First-principles data

| formula | symmetry | functional | remark | formation energy [eV per atom] | experiment |
|---|---|---|---|---|---|
| CdSnGeZnS4 | Pm, #6 | HSE06 | doubtful: it includes the strain energy of another functional's geometry | -0.53 | - |
| silicon dioxide | Ibam, #72 | optB86b-vdW | doubtful: it includes the strain energy of another functional's geometry | -2.93 | SiO2 (cristobalite): formation enthalpy -909.5 kJ/mol (298 K) |
| YBS3 | C2/m, #12 | PET-OMAD-S (machine-learned potential) | - | -1.22 | - |
| Mn2InB2 | Cmmm, #65 | BEEF-vdW | - | -0.15 | - |
| barium disulfide | Immm, #71 | r²SCAN+D3(BJ) | - | -1.72 | - |
| Mg2Si2PSb3 | C2, #5 | r²SCAN+D3(BJ) | - | -0.18 | - |
| Hf2RuAl3 | R-3m, #166 | LAK | - | -0.66 | - |
| Ca2N2F | C2/c | HSE06 | - | -1.54 | - |
| CdPb3S3Se | Pmmm, #47 | optB88-vdW | doubtful: it includes the strain energy of another functional's geometry | -0.64 | - |
| Ga4P3As | Pmm2 | AM05 | doubtful: it includes the strain energy of another functional's geometry | -0.38 | - |
| Pt8NiAu | P4/m | HSE06 | doubtful | -0.10 | - |
| TiIrAgGa | F-43m, #216 | HSE06 | doubtful: it includes the strain energy of another functional's geometry | -0.43 | - |
| SrRh2B2N | I4/mmm, #139 | optB88-vdW | - | -0.83 | - |
| Hf3SnO8 | P2 | HSE06 | doubtful: it includes the strain energy of another functional's geometry | -3.12 | - |
| Mg2Cd3ZnO6 | C2, #5 | mBEEF | - | -1.76 | - |
| CdZn4SSe4 | Imm2 | PBEsol | - | -0.66 | - |
| NbTi2InB | P4/mmm | HSE06 | - | -0.38 | - |
| In7P2As2Sb3 | R3m, #160 | HSE06 | - | -0.25 | - |
| Na2HOCl | P4mm, #99 | RPA@r²SCAN | - | -1.73 | - |
| ZrV5N6 | P-3m1, #164 | HSE06 | doubtful: it includes the strain energy of another functional's geometry | -1.08 | - |
| AlPS2Te2 | P1, #1 | PBEsol | - | -0.28 | - |
| HfCo2Ag | P4/mmm, #123 | r²SCAN+rVV10 | - | 0.05 | - |
| Sr3CaS2O2 | Cmmm, #65 | r²SCAN+D3(BJ)-ATM | - | -2.52 | - |
| BaWS4 | I41/a, #88 | PBEsol | - | -1.03 | - |
| ZrIrAuAl | F-43m, #216 | SevenNet-l3i5 (machine-learned potential) | - | -0.59 | - |
| CsK3Pb4O6 | R3, #146 | r2SCAN | - | -1.40 | - |
| Ru2Pd4NiPtGe4 | I-42m, #121 | SevenNet-l3i5 (machine-learned potential) | - | -0.34 | - |
| Y2AgSn | Fm-3m, #225 | LDA | - | -0.61 | - |
| LiHg2TlS4 | I-42m, #121 | TM | - | -0.40 | - |
| RuAu3 | Cmmm, #65 | PBEsol | - | 0.32 | - |
| P4S5 | P21 | vdW-DF-C09 | doubtful: it includes the strain energy of another functional's geometry | -0.30 | formation enthalpy -72.8 kcal/mol (298 K) |
| Hf2Zr3TaCu2 | I4mm, #107 | PBEsol | - | -0.02 | - |